| compound | functional | initial-state As-S bond length for the ligand that is lost [Å] | Σ(Wiberg-Mayer bond orders) to the leaving ligand | k_rel (relaxed force constant) of the bond undergoing dissociation [N/m] | net Bader charge on the leaving group in the reactant [e] | unrelaxed electronic dissociation energy [kJ/mol] |
|---|---|---|---|---|---|---|
| gas-phase reaction AsMe2(SMe) → AsMe2 + SMe | PBE0-D3(BJ) | 2.239 | 0.96 | 202 | -0.34 | 267 |
| gas-phase reaction As(SMe)3 → As(SMe)2 + SMe | PBE0-D3(BJ) | 2.248 | 0.95 | 171 | -0.30 | 252 |